Calculated properties

[PBE+D3(BJ)] As1 Cd2 Cl1 [R3m] (remark: doubtful: it includes the strain energy of another functional's geometry): formation enthalpy = -0.34 eV atom⁻¹
[DFT (LDA)] Al3 N2 P1 [P3m1] (remark: doubtful: it includes the strain energy of another functional's geometry): formation enthalpy = -1.06 eV atom⁻¹
[MACE-MPA-0 (machine-learned potential)] Ge1 S1 Sn2 Te2 [P3m1]: formation enthalpy = -0.25 eV atom⁻¹
[DFT (LDA)] ε-FeSi-type nickel monosilicide: formation enthalpy = -0.50 eV atom⁻¹ [lab value: NiSi (Pnma): formation enthalpy -0.447 eV/atom (298 K)]
[PET-OMat-S (machine-learned potential)] Au3 Pd2 Sb2 Si3 [P2/m]: formation enthalpy = -0.03 eV atom⁻¹
[LAK] Fe2P-type dicobalt phosphide (remark: doubtful: it includes the strain energy of another functional's geometry): formation enthalpy = -0.22 eV atom⁻¹ [lab value: Co2P (Pnma): formation enthalpy -45 kcal/mol (298 K)]
[PET-OMAD-S (machine-learned potential)] B3 In1 N4 [P-43m]: formation enthalpy = -0.34 eV atom⁻¹
[PBE+D3(BJ)] TaMoS4 [Pm]: formation enthalpy = -1.08 eV atom⁻¹
[DFT-r2SCAN] Mo3 Te8 W1 [Pmm2] (remark: doubtful: it includes the strain energy of another functional's geometry): formation enthalpy = -0.27 eV atom⁻¹
[DFT-PBEsol] Rb4IrCuC4 [P-3m1]: formation enthalpy = 0.24 eV atom⁻¹
[DFT-PBEsol] Ag1 Bi1 Cl2 Te1 [Cmcm]: formation enthalpy = -0.52 eV atom⁻¹
[DFT-PBE] Ge1 Si1 Ti1 [C2/c]: formation enthalpy = -0.46 eV atom⁻¹